Simulation summary

Compound	Case	Theory	Remark	Result
Si(OH)3–OSiH3 + H3O⁺(aq) (Si–O acid hydrolysis, SiO2 cluster model)	1 further explicit water, etchant at 1 mol/L, associative path	LC-ωPBE-D3(BJ)/SMD//B3LYP-D4	this method missed its lab check; with so few waters the separated reactants lie too high, so the etchant seems too reactive	free energy of the pre-reaction complex with respect to the isolated reactants at 25 °C 24.2 kJ mol⁻¹; free energy of the adduct intermediate relative to the isolated reactants at 25 °C 77.6 kJ mol⁻¹; Gibbs free energy of the product complex relative to the separated reactants at 25 °C 51.2 kJ mol⁻¹
Si–Si bond scission in Si(SiH3)F2-SiH3 (Si cluster model) by aqueous F⁻ in the presence of NH4⁺	microsolvated by 3 additional H2O, c(preassociated etchant) = 1 mol/L, associative path	ωB97M-V/C-PCM//B3LYP-D4	this method missed its lab check	free energy of the pre-reaction complex with respect to the isolated reactants at 25 °C 24.0 kJ mol⁻¹; ΔG(INT1, adduct) at 25 °C relative to separated reactants -11.4 kJ mol⁻¹; Gibbs energy of the second transition state relative to the separated reactants (Si-O forms and Si-Si breaks, 25 °C) 48.7 kJ/mol; G(INT2) − G(separated reactants) at 25 °C (bond broken, new group on the center) 44.1 kJ mol⁻¹; Gibbs free energy of the product complex relative to the separated reactants at 25 °C -133.4 kJ mol⁻¹
aqueous cleavage of the Hf-O bond of Hf(OH)3-OTi(OH)3 (a cluster model of doped or mixed HfO2) by acid hydrolysis with H3O⁺	3 extra explicit H2O, [etchant] = 1 M, hydrolysis pathway	r2SCAN-D4/SMD//B3LYP-D4	this method missed its lab check; includes the metal's uptake of water; the metal may hold too few waters; forms with a further bridge, which can be much lower, were left out	free energy of the pre-reaction complex with respect to the isolated reactants at 25 °C -68.9 kJ mol⁻¹; free energy barrier to Hf–O bond breaking measured from the isolated reactants at 25 °C 0.7 kJ mol⁻¹; Gibbs free energy of the product complex relative to the separated reactants at 25 °C -45.0 kJ mol⁻¹
Si–N bond cleavage by F⁻ in the silicon nitride cluster model Si(OH)3-NH2 in aqueous solution	3 additional explicit water molecules, 1 M etchant, associative mechanism	LC-ωPBE-D3(BJ)/SMD//B3LYP-D4	this method missed its lab check	free energy of the pre-reaction complex with respect to the isolated reactants at 25 °C 22.3 kJ mol⁻¹; ΔG_TS1 relative to the sum of the isolated reactants (Si–F bond making, T = 25 °C) 44.6 kJ mol⁻¹; ΔG(INT1, adduct) at 25 °C relative to separated reactants 38.2 kJ mol⁻¹; G(TS2) − G(separated reactants) for H transfer at 25 °C 49.8 kJ mol⁻¹; ΔG(separated reactants → adduct Int2) at 25 °C 31.7 kJ mol⁻¹; ΔG‡ for H transfer via TS3 measured from the separated reactants at 25 °C 33.2 kJ mol⁻¹
the aqueous cleavage of the B-N bond of B(OH)2-NHSiH3 (a cluster model of SiBN) by F⁻	3 further explicit waters, etchant at 1 mol/L, associative path	ωB97M-V/C-PCM//B3LYP-D4	this method missed its lab check	free energy of the pre-reaction complex with respect to the isolated reactants at 25 °C 13.7 kJ mol⁻¹; ΔG_TS1 relative to the sum of the isolated reactants (B–F bond making, T = 25 °C) 61.1 kJ mol⁻¹; ΔG(INT1, adduct) at 25 °C relative to separated reactants 35.9 kJ mol⁻¹; ΔG(separated reactants → adduct Int2) at 25 °C 67.4 kJ mol⁻¹; ΔG‡ for H transfer via TS3 measured from the separated reactants at 25 °C 75.4 kJ mol⁻¹; Int3 adduct free energy vs. free reactants (25 °C) 73.7 kJ mol⁻¹
aqueous cleavage of the Ge-H bond of GeH(GeH3)2-H (a cluster model of germanium) by two HF	adduct-free direct pathway, 1 M etchant as a preformed complex, 3 added explicit waters	PBE0-D3(BJ)/SMD//B3LYP-D4	this method missed its lab check	free energy of the pre-reaction complex with respect to the isolated reactants at 25 °C 28.7 kJ mol⁻¹; Gibbs energy of the activated complex minus that of the isolated reactants at 25 °C (Ge–F formation and Ge–H rupture with 4-fold hydrogen transfer) 137.7 kJ mol⁻¹; Gibbs free energy of the product complex relative to the separated reactants at 25 °C 33.7 kJ mol⁻¹
hydrolytic Si–N scission by liquid H2O in a Si(NH2)2F-NH2 cluster representing silicon nitride	associative reaction in pure water with 3 more waters included explicitly	r2SCAN-D4/SMD//B3LYP-D4	this method missed its lab check	free energy of the pre-reaction complex with respect to the isolated reactants at 25 °C 11.7 kJ mol⁻¹; ΔG_TS1 relative to the sum of the isolated reactants (Si–O bond making, T = 25 °C) 35.7 kJ mol⁻¹; ΔG(INT1, adduct) at 25 °C relative to separated reactants 33.3 kJ mol⁻¹; ΔG(TS2, 3 H transfers) vs. separated reactants at 25 °C 41.9 kJ mol⁻¹; ΔG(separated reactants → adduct Int2) at 25 °C -33.0 kJ mol⁻¹; ΔG(separated reactants → Si-N cleavage TS3) at 25 °C -9.0 kJ mol⁻¹
SiH2(GeH3)-H + HF (Si-H cleavage in water, SiGe cluster model)	3 additional explicit water molecules, 1 M etchant, associative mechanism	r2SCAN-D4/SMD//B3LYP-D4	this method missed its lab check	free energy of the pre-reaction complex with respect to the isolated reactants at 25 °C 27.0 kJ mol⁻¹; free energy of the adduct intermediate relative to the isolated reactants at 25 °C 70.6 kJ mol⁻¹; Gibbs free energy ΔG at 25 °C of the second transition state, in which the Si–H bond breaks and hydrogen is transferred, referenced to infinitely separated reactants 69.8 kJ mol⁻¹; Gibbs free energy of the product complex relative to the separated reactants at 25 °C -30.6 kJ mol⁻¹
aqueous-phase Si–H scission by OH⁻ in the SiH(SiH3)2-H cluster model of Si	1 further explicit water, etchant at 1 mol/L, associative path	DLPNO-CCSD(T)/CBS//B3LYP-D4 plus ωB97M-V/SMD solvation	this method missed its lab check; with so few waters the separated reactants lie too high, so the etchant seems too reactive	free energy of the pre-reaction complex with respect to the isolated reactants at 25 °C 26.9 kJ mol⁻¹; ΔG_TS1 relative to the sum of the isolated reactants (Si–O bond making, T = 25 °C) 40.2 kJ mol⁻¹; free energy of the adduct intermediate relative to the isolated reactants at 25 °C 11.5 kJ mol⁻¹; Gibbs free energy ΔG at 25 °C of the second transition state, in which the Si–H bond breaks and hydrogen is transferred, referenced to infinitely separated reactants 50.6 kJ mol⁻¹; Gibbs free energy of the product complex relative to the separated reactants at 25 °C -63.6 kJ mol⁻¹
the aqueous cleavage of the Si-N bond of Si(OH)3-NHSiH3 (a cluster model of silicon nitride) by HF2⁻ with NH4⁺	3 further explicit waters, etchant at 1 mol/L, its parts already together, associative path	PBE0-D3(BJ)/SMD//B3LYP-D4	this method missed its lab check	free energy of the pre-reaction complex with respect to the isolated reactants at 25 °C 3.5 kJ mol⁻¹; ΔG_TS1 relative to the sum of the isolated reactants (Si–F bond making, T = 25 °C) 52.5 kJ mol⁻¹; ΔG(INT1, adduct) at 25 °C relative to separated reactants 31.2 kJ mol⁻¹; G(TS2) − G(separated reactants) for H transfer at 25 °C 40.4 kJ mol⁻¹; ΔG(separated reactants → adduct Int2) at 25 °C 3.9 kJ mol⁻¹; Gibbs free energy of the product complex relative to the separated reactants at 25 °C -29.2 kJ mol⁻¹
Si-Si bond oxidation by H2O2 in water (silicon cluster model SiH2(SiH3)-SiH3)	reactants plus 3 explicit H2O, etchant conc. 1 M, multistep oxidative route	ωB97M-V/C-PCM//B3LYP-D4	this method missed its lab check	free energy of the pre-reaction complex with respect to the isolated reactants at 25 °C 38.6 kJ mol⁻¹; Gibbs free energy of the first transition state (Si-O bond formation and 2 H transfers) relative to the separated reactants at 25 °C 118.4 kJ mol⁻¹; Gibbs free energy of the intermediate (bond intact) relative to the separated reactants at 25 °C 121.7 kJ mol⁻¹; G(TS2) − G(separated reactants) for Si–O bond making, Si–Si and O–O bond breaking and H transfer at 25 °C 144.3 kJ mol⁻¹; Gibbs free energy of the product complex relative to the separated reactants at 25 °C -459.4 kJ mol⁻¹
hydrolytic Si–N scission by the acid H3O⁺(aq) in a SiF3-N(SiH3)2 cluster representing silicon nitride	3 additional explicit water molecules, 1 M etchant, associative mechanism	PBE0-D3(BJ)/SMD//B3LYP-D4	this method missed its lab check	free energy of the pre-reaction complex with respect to the isolated reactants at 25 °C 36.7 kJ mol⁻¹; ΔG_TS1 relative to the sum of the isolated reactants (Si–O bond making, T = 25 °C) 61.1 kJ mol⁻¹; ΔG(INT1, adduct) at 25 °C relative to separated reactants 56.7 kJ mol⁻¹; ΔG(separated reactants → adduct Int2) at 25 °C 60.0 kJ mol⁻¹; ΔG‡ for H transfer via TS3 measured from the separated reactants at 25 °C 66.2 kJ mol⁻¹; Int3 adduct free energy vs. free reactants (25 °C) 33.1 kJ mol⁻¹
Si-Si scission by F⁻(aq) (Si model cluster: SiH2(OH)-SiH(SiH3)2)	3 additional explicit water molecules, 1 M etchant, associative mechanism	PBE0-D3(BJ)/SMD//B3LYP-D4	this method missed its lab check	free energy of the pre-reaction complex with respect to the isolated reactants at 25 °C 18.9 kJ mol⁻¹; ΔG_TS1 relative to the sum of the isolated reactants (Si–F bond making, T = 25 °C) 41.8 kJ mol⁻¹; ΔG(INT1, adduct) at 25 °C relative to separated reactants 34.1 kJ mol⁻¹; G(INT2) − G(separated reactants) at 25 °C (bond broken, new group on the center) 24.2 kJ mol⁻¹; ΔG‡ for H transfer via TS3 measured from the separated reactants at 25 °C 32.5 kJ mol⁻¹; Gibbs free energy of the product complex relative to the separated reactants at 25 °C -38.0 kJ mol⁻¹
aqueous cleavage of the Si-O bond of Si(CH2SiH3)(OH)2-OSiH3 (a cluster model of a low-k film or a silane's monolayer) by F⁻	3 additional explicit water molecules, 1 M etchant, associative mechanism	PBE0-D3(BJ)/SMD//B3LYP-D4	this method missed its lab check	free energy of the pre-reaction complex with respect to the isolated reactants at 25 °C 15.2 kJ mol⁻¹; ΔG_TS1 relative to the sum of the isolated reactants (Si–F bond making, T = 25 °C) 51.4 kJ mol⁻¹; free energy of the adduct intermediate relative to the isolated reactants at 25 °C 44.9 kJ mol⁻¹; G_rel(TS2) at 25 °C (Si–O bond rupture, isolated reactants = 0) 68.7 kJ mol⁻¹; Gibbs free energy of the product complex relative to the separated reactants at 25 °C 30.8 kJ mol⁻¹
breaking of the Ge-Si bond in a cluster model of SiGe, GeH(SiH3)2-SiH3, on reaction with OH⁻ in the aqueous phase	3 additional explicit water molecules, 1 M etchant, direct pathway without adduct formation	ωB97M-V/C-PCM//B3LYP-D4	this method missed its lab check	free energy of the pre-reaction complex with respect to the isolated reactants at 25 °C 39.1 kJ mol⁻¹; Gibbs free energy of the intermediate (bond cleaved, new group on the central atom) relative to the separated reactants at 25 °C 108.8 kJ mol⁻¹; G(TS2) − G(separated reactants) for H transfer at 25 °C 122.9 kJ mol⁻¹; Gibbs free energy of the product complex relative to the separated reactants at 25 °C 39.3 kJ mol⁻¹
SiGe cluster model Si(GeH3)(SiH3)2-H undergoing Si-H oxidation by aqueous HO2⁻	reactants plus 3 explicit H2O, etchant conc. 1 M, multistep oxidative route	PBE0-D3(BJ)/SMD//B3LYP-D4	this method missed its lab check	free energy of the pre-reaction complex with respect to the isolated reactants at 25 °C 34.5 kJ mol⁻¹; ΔG_TS1 relative to the sum of the isolated reactants (Si–O bond making, T = 25 °C) 38.9 kJ mol⁻¹; free energy of the adduct intermediate relative to the isolated reactants at 25 °C 21.3 kJ mol⁻¹; free energy of the second transition state (formation of the H-O bond with cleavage of the Si-H and O-O bonds) with respect to the isolated reactants at 25 °C 79.2 kJ mol⁻¹; Gibbs free energy of the product complex relative to the separated reactants at 25 °C -405.4 kJ mol⁻¹
hydrolytic Si–N scission by the acid H3O⁺(aq) in a Si(NH2)(OH)2-NH2 cluster representing silicon nitride	3 additional explicit water molecules, 1 M etchant, associative mechanism	ωB97M-V/SMD//B3LYP-D4	this method missed its lab check	free energy of the pre-reaction complex with respect to the isolated reactants at 25 °C -18.3 kJ mol⁻¹; ΔG_TS1 relative to the sum of the isolated reactants (Si–O bond making, T = 25 °C) 0.6 kJ mol⁻¹; ΔG(INT1, adduct) at 25 °C relative to separated reactants -19.8 kJ mol⁻¹; ΔG(separated reactants → adduct Int2) at 25 °C -2.3 kJ mol⁻¹; Int3 adduct free energy vs. free reactants (25 °C) -72.8 kJ mol⁻¹; ΔG(isolated reactants → Si–N cleavage TS4) at 25 °C -43.6 kJ mol⁻¹
SiON wet-etch step in which F⁻ cleaves the Si-N bond of the model cluster Si(OSiH3)3-NHSiH3 in water	3 additional explicit water molecules, 1 M etchant, associative mechanism	PBE0-D3(BJ)/SMD//B3LYP-D4	this method missed its lab check	free energy of the pre-reaction complex with respect to the isolated reactants at 25 °C 28.2 kJ mol⁻¹; Gibbs free energy of the first transition state (Si-O bond formation and H transfer) relative to the separated reactants at 25 °C 79.4 kJ mol⁻¹; ΔG(INT1, adduct) at 25 °C relative to separated reactants 63.1 kJ mol⁻¹; ΔG(TS2, 2 H transfers) vs. separated reactants at 25 °C 76.8 kJ mol⁻¹; ΔG(separated reactants → adduct Int2) at 25 °C 36.1 kJ mol⁻¹; free-energy change at 25 °C on going from the isolated reactants to the third transition state (formation of the Si-F bond) 75.9 kJ mol⁻¹
wet-etch step in which HF and H3O⁺ in water jointly break the Ge-O bond of the GeO2 cluster model GeCl3-OGeH3	microsolvated by 3 additional H2O, c(preassociated etchant) = 1 mol/L, associative path	r2SCAN-D4/SMD//B3LYP-D4	this method missed its lab check	free energy of the pre-reaction complex with respect to the isolated reactants at 25 °C 35.9 kJ mol⁻¹; Gibbs free energy of the first transition state (Ge-F bond formation and H transfer) relative to the separated reactants at 25 °C 47.2 kJ mol⁻¹; ΔG(INT1, adduct) at 25 °C relative to separated reactants 33.8 kJ mol⁻¹; ΔG(separated reactants → adduct Int2) at 25 °C 32.2 kJ mol⁻¹; G(TS3) − ΣG(isolated reactants) for Ge–O bond making with H transfer at 25 °C 38.5 kJ mol⁻¹; Int3 adduct free energy vs. free reactants (25 °C) 33.2 kJ mol⁻¹
Si-N bond-breaking reaction in wet etching of silicon nitride by aqueous HF plus H3O⁺ (cluster model SiF3-NHSi(OH)3)	microsolvated by 3 additional H2O, c(preassociated etchant) = 1 mol/L, associative path	ωB97M-V/SMD//B3LYP-D4	this method missed its lab check	free energy of the pre-reaction complex with respect to the isolated reactants at 25 °C 22.8 kJ mol⁻¹; Gibbs free energy of the first transition state (Si-F bond formation and H transfer) relative to the separated reactants at 25 °C 35.5 kJ mol⁻¹; ΔG(INT1, adduct) at 25 °C relative to separated reactants 14.4 kJ mol⁻¹; G(TS2) − G(separated reactants) for H transfer at 25 °C 25.8 kJ mol⁻¹; ΔG(separated reactants → adduct Int2) at 25 °C -20.7 kJ mol⁻¹; G(TS3) − ΣG(isolated reactants) for Si–O bond making with H transfer at 25 °C -8.3 kJ mol⁻¹
Si–N bond cleavage in Si(OSiH3)2(NH2)-NHSiH3 (silicon oxynitride cluster model) via acid hydrolysis with H3O⁺ in water	3 additional explicit water molecules, 1 M etchant, associative mechanism	ωB97M-V/SMD//B3LYP-D4	this method missed its lab check	free energy of the pre-reaction complex with respect to the isolated reactants at 25 °C 1.3 kJ mol⁻¹; ΔG_TS1 relative to the sum of the isolated reactants (Si–O bond making, T = 25 °C) 23.7 kJ mol⁻¹; ΔG(INT1, adduct) at 25 °C relative to separated reactants 2.3 kJ mol⁻¹; ΔG(separated reactants → adduct Int2) at 25 °C 15.7 kJ mol⁻¹; ΔG‡ for H transfer via TS3 measured from the separated reactants at 25 °C 18.4 kJ mol⁻¹; Int3 adduct free energy vs. free reactants (25 °C) -25.8 kJ mol⁻¹
the aqueous oxidation of the Ge-Si bond of Ge(SiH3)(OH)2-SiH3 (a cluster model of SiGe) by H2O2	6 further explicit waters, etchant at 1 mol/L, multistep oxidation	ωB97M-V/SMD//B3LYP-D4	this method missed its lab check	free energy of the pre-reaction complex with respect to the isolated reactants at 25 °C 16.3 kJ mol⁻¹; Gibbs free energy of the first transition state (Si-O bond formation and 3 H transfers) relative to the separated reactants at 25 °C 82.3 kJ mol⁻¹; free energy at 25 °C of the 1st intermediate, before bond scission, taking the separated reactants as zero 38.1 kJ mol⁻¹; Gibbs free energy of the second intermediate (bond cleaved, nothing in its place) relative to the separated reactants at 25 °C 26.7 kJ mol⁻¹; Gibbs energy of the third transition state relative to the separated reactants (Ge-O forms, O-O breaks and 2 H transfers, 25 °C) 75.8 kJ/mol; Gibbs free energy of the product complex relative to the separated reactants at 25 °C -439.1 kJ mol⁻¹
hydrolytic scission of the Si–N linkage of Si(OH)3-NH2, a molecular model of silicon nitride, facilitated by 1,2-diaminoethane in aqueous medium	3 additional explicit water molecules, 1 M etchant, associative mechanism	ωB97M-V/SMD//B3LYP-D4	this method missed its lab check	free energy of the pre-reaction complex with respect to the isolated reactants at 25 °C 7.4 kJ mol⁻¹; Gibbs free energy of the first transition state (Si-O bond formation and H transfer) relative to the separated reactants at 25 °C 42.0 kJ mol⁻¹; ΔG(INT1, adduct) at 25 °C relative to separated reactants 8.5 kJ mol⁻¹; ΔG(separated reactants → adduct Int2) at 25 °C -12.3 kJ mol⁻¹; ΔG(separated reactants → Si-N cleavage TS3) at 25 °C 3.0 kJ mol⁻¹; Gibbs free energy of the product complex relative to the separated reactants at 25 °C -37.2 kJ mol⁻¹
hydrolytic cleavage of the tungsten–oxygen bond of the WO3 model compound WO2(OH)-OWO2OH facilitated by aqueous NH3	3 extra explicit H2O, [etchant] = 1 M, hydrolysis pathway	PBE0-D3(BJ)/SMD//B3LYP-D4	this method missed its lab check; includes the metal's uptake of water; the metal may hold too few waters; forms with a further bridge, which can be much lower, were left out	free energy of the pre-reaction complex with respect to the isolated reactants at 25 °C -83.4 kJ mol⁻¹; free energy barrier to W–O bond breaking measured from the isolated reactants at 25 °C -46.5 kJ mol⁻¹; Gibbs free energy of the product complex relative to the separated reactants at 25 °C -63.9 kJ mol⁻¹